{"compound": "CNH2 adsorbed on Ru(10-15)", "method": "optB88-vdW//rev-vdW-DF2", "remark": "the same calculation in rev-vdW-DF2 missed its lab check", "formation energy relative to CH4(g), NH3(g) and H2(g) [eV]": 0.47}
{"compound": "wurtzite AlN", "space_group": "P63mc", "system": "Ru on Al's site, net spin 1 μB at charge 0 and 2 μB at charge -1", "method": "DD-r2SCAN", "remark": "the spin is unsure; such values missed their lab check", "reorganization energy in charge state 0, from the optimized geometry of charge state -1 [eV]": 0.73, "Huang-Rhys parameter for charge state 0, from the relaxed geometry of charge state -1": 9.1, "effective phonon frequency ħΩ for charge state 0 in the 0/-1 configuration coordinate diagram [meV]": 72, "reorganization energy in charge state -1, from the optimized geometry of charge state 0 [eV]": 0.75, "Huang-Rhys parameter for charge state -1, from the relaxed geometry of charge state 0": 9.6, "effective phonon frequency ħΩ for charge state -1 in the 0/-1 configuration coordinate diagram [meV]": 70}
{"compound": "the fourth intermediate in the aqueous cleavage of the Si-N bond of Si(NH2)3-NHSiH3 (a cluster model of silicon nitride) by H2SO4", "system": "3 further explicit waters, etchant at 1 mol/L, its parts already together, associative path; at this point: adduct", "method": "B3LYP-D4/C-PCM", "silicon–nitrogen separation along the bond to the leaving group [Å]": 1.777}
{"compound": "amorphous mixed oxide of indium, gallium and zinc in the atomic proportions 1:1:4", "system": "Zn atom (neighbours O at 1.99, 2.00, 2.07 and 2.16 Å; H at 1.87 Å; nearest metal Zn at 2.99 Å; 1.87 Å from the defect) at an O vacancy holding two H (charge +1; as two H on metals; the missing O was bonded to 2 In and 2 Zn; nearest metals Zn at 2.0 Å, In at 2.0 Å, Zn at 2.2 Å, In at 2.9 Å and Ga at 3.0 Å)", "method": "HSE06 on r2SCAN geometries", "remark": "a learned potential made the glass; the structure isn't a minimum in HSE06; the isotropic part lacks core polarization; this form is never the stable one in HSE06", "contact hyperfine coupling to the Zn-67 nucleus [MHz]": -19.1, "⁶⁷Zn hyperfine tensor eigenvalue closest to zero [MHz]": -8.0, "intermediate-magnitude ⁶⁷Zn A-tensor principal component [MHz]": -21.8, "principal ⁶⁷Zn HFCC (largest in magnitude) [MHz]": -27.4}
{"compound": "intermetallic LuRhIn", "space_group": "Pnma", "system": "relaxed using the r2SCAN functional, b the shortest axis and c the longest", "method": "r2SCAN + Boltzmann transport with a constant mean free path", "remark": "this method missed its lab check; so anisotropic that a polycrystal's value can lie far from the mean", "Hall carrier density at 295 K from the absolute value of the average Hall coefficient [×10²² cm⁻³]": 2.05, "μH/λ at 295 K (mean free path λ in nm) [cm²/(V s)]": 1.73}
{"compound": "Sc-doped rutile TiO2 with 2 Sc replacing Ti and 1 O vacancy per 8 formula units", "system": "lowest arrangement found, (110) film clamped to the lattice of IrO2, space group Imm2, the ideal rutile cell's axes a ≤ b, single domain at 0 K and fixed strain", "method": "r2SCAN+rVV10 with PBEsol's Born charges and ε∞", "remark": "this method missed its lab check; for one orientation of the dopants; undoped rutile TiO2 comes out much too soft", "effective dielectric constant perpendicular to the film plane over a ±1 MV/cm field range": 18.8, "out-of-plane induced polarization at 1 MV/cm (stiffer sense) [μC/cm2]": 1.55, "out-of-plane energy storage density at 1 MV/cm (stiffer polarity) [J/cm³]": 0.77}
{"compound": "N2 adsorbed on W(110)", "method": "RPBE//rev-vdW-DF2", "remark": "the same calculation in rev-vdW-DF2 missed its lab check", "adsorption energy (negative values indicate binding) [eV]": -0.90, "ΔEf [NH3(g)/H2(g) reference] [eV]": 0.71}
{"compound": "AlBr2I* → AlBrI* + Br* on Al/Sc-terminated Al3Sc(111)", "method": "harmonic transition-state theory on r2SCAN+rVV10//rev-vdW-DF2", "remark": "the same calculation in rev-vdW-DF2 missed its lab check on barriers", "log10 of the rate constant of the forward reaction in s⁻¹ at 200 °C": 9.2, "log10 of the rate constant of the forward reaction in s⁻¹ at 300 °C": 9.8, "log10 of the rate constant of the forward reaction in s⁻¹ at 400 °C": 10.2, "log10 of the reverse rate coefficient in s⁻¹ per surface site at 300 °C, for unit coverages of the reacting species": 8.8, "log10 of the fraction of gas-phase collisions with the surface that lead to reaction at 300 °C": 0.0}
{"compound": "gallium nitride GaN", "system": "substitutional Hg on the Ga site, defect charge -1, concentration 1e20 cm⁻³, carrier-phonon scattering not included", "method": "HSE06 (partly with r2SCAN force constants) + T-matrix and Boltzmann transport", "remark": "the same calculation in r2SCAN missed its lab check on dopants that give free carriers; the defect's scattering is probably a little low; from a small supercell, whose images affect the defect strongly", "mode-averaged phonon-defect scattering rate at 1 THz with only the interatomic force constants (IFCs) perturbed [ns⁻¹]": 0.050, "mode-averaged phonon-defect scattering rate at 1.5 THz with only the interatomic force constants (IFCs) perturbed [ns⁻¹]": 0.28, "mode-averaged phonon-defect scattering rate at 2 THz with only the interatomic force constants (IFCs) perturbed [ns⁻¹]": 1.1, "mode-averaged phonon-defect scattering rate at 3 THz with only the interatomic force constants (IFCs) perturbed [ns⁻¹]": 32, "mode-averaged phonon-defect scattering rate at 4 THz with only the interatomic force constants (IFCs) perturbed [ns⁻¹]": 82, "mode-averaged phonon-defect scattering rate at 6 THz with only the interatomic force constants (IFCs) perturbed [ns⁻¹]": 46}
{"compound": "hydroxylated β-Ga2O3(010) (initially 5.8 terminal and 5.8 bridging OH/nm²) with 0.7 OH/nm² replaced by Cl", "system": "reaction OH(surface) + HCl(g) → Cl(surface) + H2O(g), surface unit cell of 1.37 nm²", "method": "rev-vdW-DF2//r2SCAN+rVV10", "remark": "not checked against measurements", "coverage-averaged reaction energy, 0 → this coverage [eV]": -0.56}
{"compound": "electron-impact cracking of RuCl2(CO)4 gas to RuCl2(CO)3⁺ + CO + 2e⁻", "method": "PBE0-D3(BJ)//ωB97X-D3(BJ)", "remark": "not checked against measurements", "thermochemical threshold Eth(0 K) [eV]": 10.51}
{"compound": "Si-N cleavage reaction in silicon nitride wet etching by aqueous NH2O⁻ (model cluster SiF3-N(SiH3)2)", "system": "3 added explicit waters, c(etchant) = 1 mol/L, along the associative path", "method": "ωB97M-V/SMD//B3LYP-D4", "remark": "this method missed its lab check", "electronic energy of the fourth transition state relative to the separated reactants (Si-O forms) [kJ/mol]": -121.1, "electronic energy of the fourth intermediate (an adduct) with respect to the isolated reactants [kJ mol⁻¹]": -151.4, "electronic energy of the fifth transition state relative to the separated reactants (H transfer) [kJ/mol]": -126.3, "ΔEel(INT5, adduct) vs. separated reactants [kJ mol⁻¹]": -149.0, "electronic energy of the sixth transition state relative to the separated reactants (Si-N breaks) [kJ/mol]": -146.1, "ΔEel(separated reactants → product complex) [kJ mol⁻¹]": -173.9}
{"compound": "m-ZrO2(-111) hydroxylated with 4.5 bridging OH nm⁻²", "system": "reaction O-H* + Hf(MeCp)2Me2 → O-Hf(MeCp)2Me* + CH4 (Hf(MeCp)2Me2 = dimethylbis(methylcyclopentadienyl)hafnium), 1.33 nm² surface unit cell", "method": "HSE06-D3(BJ)//r2SCAN+rVV10", "remark": "not checked against measurements", "reaction energy from the separated reactants to the adsorbed products [eV]": -3.01, "net reaction energy with reactants and products at infinite separation [eV]": -2.88, "energy of desorption of the volatile product [eV]": 0.13}
{"compound": "gas-phase reaction P(OEt)3 + NH3 → P(NH2)(OEt)2 + EtOH", "method": "PBE0-D3(BJ)", "remark": "not checked against measurements", "ΔH_rxn at 298 K [kJ mol⁻¹]": 35.1, "ΔrS(298 K, 1 bar) [J/(mol K)]": 29}
{"compound": "a-InZnO (In:Zn = 1:3)", "system": "O atom (bonded to 2 In and 2 Zn at 2.02 to 2.30 Å), undefected host, quenched structure no. 4", "method": "r2SCAN with semicore states", "remark": "such values missed their lab check; a learned potential made the glass", "¹⁷O quadrupolar coupling constant C_Q [MHz]": 2.12}
{"compound": "RuSi", "space_group": "Pm-3m", "system": "free-standing 0.48 nm diameter [110] nanowire, 6 atoms per repeat, as Ru3Si3, 300 K, current along the wire", "method": "RPBE on rescaled r2SCAN geometries", "remark": "not checked against measurements", "ballistic conductance for a Fermi level shift of -0.2 eV [G₀]": 2.90, "ballistic conductance for a Fermi level shift of -0.1 eV [G₀]": 1.46, "ballistic conductance for a Fermi level shift of +0.1 eV [G₀]": 1.15, "ballistic conductance for a Fermi level shift of +0.2 eV [G₀]": 1.29}
{"compound": "a-HfO2 slab with 6.7 surface OH per nm²", "system": "reaction O-H* + HfCp(NMe2)3 → O-Hf(C5H5)(NMe2)2* + HNMe2 (HfCp(NMe2)3 = (cyclopentadienyl)tris(dimethylamido)hafnium) at a full inhibitor layer of butanethiol (bound by BuSH + OH* → C4H9S* + H2O; 3.3 per nm²), 1.19 nm² surface unit cell", "method": "optB88-vdW//r2SCAN+rVV10", "remark": "not checked against measurements; one patch of a glass that a learned potential made", "apparent activation energy relative to the separated reactants [eV]": 0.40, "energy barrier with respect to the adsorbed state [eV]": 1.48, "shift of the transition-state energy by the inhibitor, inhibited less uninhibited surface, each at its best site [eV]": 2.13, "reaction energy from the separated reactants to the adsorbed products [eV]": -0.19, "net reaction energy with reactants and products at infinite separation [eV]": -0.10}
{"compound": "surface reaction Mo(NH3)Cl4(ads) → MoCl4(ads) + NH3(ads) on Mo/N-terminated β-Mo2N(001)", "method": "RPBE//rev-vdW-DF2", "remark": "this method puts whole depositions too far uphill; the program warned about an electronic state", "ΔEr (each adsorbed species calculated separately) [eV]": -0.06}
{"compound": "wurtzite AlN with Sc on 8.33% of the cation sites", "system": "(0001) film at +1% biaxial strain, one quasi-random Al44Sc4N48 cell", "method": "r2SCAN+rVV10", "density [g/cm3]": 3.269, "effective polar phonon frequency (⊥ c) [cm^-1]": 646, "effective polar phonon frequency along the c axis [cm^-1]": 572}
{"compound": "InGaZnO4 (amorphous, quench rate = 3 K/ps)", "system": "O atom (bonded to 3 In at 2.06 to 2.10 Å), undefected host, quenched structure no. 7", "method": "r2SCAN with semicore states", "remark": "such values missed their lab check; a learned potential made the glass", "¹⁷O quadrupolar coupling constant C_Q [MHz]": 4.71}
{"compound": "missing O atom with 2 H atoms added, near the boundary of amorphous HfO2 on amorphous InGaZnO4", "system": "depth in a-InGaZnO4 = 2.4 Å, relative to interface 1", "method": "HSE06", "remark": "one site in one model", "total spin magnetic moment (q = +2) [μB]": 0.00}
{"compound": "added Rh atom in a-SiCN:H (H content 39 at.%)", "system": "total cell charge 0, mean over cells of the lowest-energy site", "method": "HSE06 on r2SCAN geometries", "remark": "not checked against measurements; the glass is a bond-switching model", "solution energy relative to a free Rh atom [eV]": -2.99}
{"compound": "complex of Mo-site vanadium and a neighboring hydrogen adatom in freestanding single-layer 2H-MoS2", "method": "HSE06", "remark": "a hybrid suits the metal reservoir poorly; not checked against measurements", "formation energy when neutral (from bcc V, H2 gas and bcc Mo) [eV]": 0.23}
{"compound": "amorphous mixed oxide of indium, gallium and zinc in the atomic proportions 5:1:3", "system": "O atom (bonded to 2 In and 2 Zn at 1.92 to 2.31 Å), undefected host, quenched structure no. 3", "method": "r²SCAN", "remark": "such values missed their lab check; a learned potential made the glass; the sign means little, as η is near 1", "¹⁷O quadrupolar coupling constant C_Q [MHz]": -3.01, "ηQ": 1}
{"compound": "amorphous mixed oxide of indium, gallium and zinc in the atomic proportions 1:1:2", "system": "O atom (bonded to 1 Ga and 3 Zn; 3.40 Å from the defect) at interstitial H (charge +1; as a hydroxyl; nearest metals Ga at 2.5 Å, Zn at 2.6 Å, Zn at 2.6 Å, Ga at 2.7 Å and In at 2.7 Å)", "method": "r²SCAN", "remark": "such values missed their lab check; a learned potential made the glass", "¹⁷O quadrupolar coupling constant C_Q [MHz]": -4.62, "ηQ": 0.77}
{"compound": "amorphous mixed oxide of indium, gallium and zinc in the atomic proportions 5:1:6", "system": "O atom (neighbours Zn at 2.01 Å (which has 4 O), Zn at 2.04 Å (4 O), Zn at 2.06 Å (4 O), In at 2.08 Å (4 O); 2.42 Å from the defect) at an O vacancy holding one H (charge +1; as H on metal; the missing O was bonded to 2 In and 2 Zn; nearest metals Zn at 2.0 Å, In at 2.3 Å, Zn at 2.4 Å, In at 2.5 Å and Zn at 2.9 Å)", "method": "LAK ΔSCF on r2SCAN geometries", "remark": "not checked against measurements; a learned potential made the glass; without the cell's charged background, about 0.2 eV higher per unit of positive charge", "O 1s chemical shift in binding energy, referenced to the average of all O sites in the defect-free film [eV]": 0.10}
{"compound": "Pt", "space_group": "Fm-3m", "system": "interstitial C, CH4/H2 atmosphere at 1 bar per gas, in the absence of compound formation", "method": "r2SCAN+rVV10 on rescaled r2SCAN geometries", "remark": "the same calculation in r2SCAN missed its lab check on heats of solution; run without spin, though r2SCAN would give the crystal moments", "base-10 logarithm of the solid solubility of carbon at 100 °C in atoms per matrix atom": -28.9, "base-10 logarithm of the solid solubility of carbon at 400 °C in atoms per matrix atom": -13.6, "base-10 logarithm of the solid solubility of carbon at 800 °C in atoms per matrix atom": -6.3}
{"compound": "gas-phase dissociation nPrOH → CH2CH2OH + CH3", "system": "parent molecule: 1-propanol", "method": "ωB97M-V//ωB97X-D3(BJ)", "remark": "not checked against measurements", "bond dissociation energy at 0 K [eV]": 3.81}
{"compound": "InAs (space group F-43m) doped with 6.6×10²⁰ cm⁻³ Si occupying 3.7% of the As sublattice", "system": "neutral dopants in a periodic supercell, lattice constants fixed at the undoped r2SCAN+rVV10 values, without SOC", "method": "r²SCAN", "remark": "not checked against measurements", "Fermi-surface band velocity as a fraction of the undoped band's, corrected for folding by the dopant superlattice": 1, "unfolded-band spectral weight at kF [%]": 89, "proportion of the band's wavefunction weight on Si sites at E = EF [%]": 5.9, "contribution of the replaced host atom to the band at the Fermi surface before doping [%]": 2.7}
{"compound": "MoHCp2 adsorbed on Mo(321)", "method": "rev-vdW-DF2", "remark": "this method missed its lab check; some starts fell apart, so it may be short-lived", "formation energy with Mo(s), CH4(g) and H2(g) as reference states [eV]": 6.90}
{"compound": "gaseous GaMe2(dmp)", "system": "name: (3-dimethylaminopropyl)dimethylgallium", "method": "ωB97X-D3(BJ)", "maximum C-Ga-N angle [deg]": 104}
{"compound": "diamond (C)", "system": "substitutional H, 1E20 defects/cm3 of charge +1, H relaxes away from the ideal site, phonon scattering by carriers not included", "method": "r2SCAN + T-matrix and Boltzmann transport", "remark": "this method missed its lab check on dopants that give free carriers", "phonon thermal conductivity at 300 K with mean free paths limited to 20 nm by boundary scattering [W m-1 K-1]": 60.2, "phonon thermal conductivity at 300 K with mean free paths limited to 100 nm by boundary scattering [W m-1 K-1]": 154, "phonon thermal conductivity at 300 K with mean free paths limited to 1000 nm by boundary scattering [W m-1 K-1]": 319}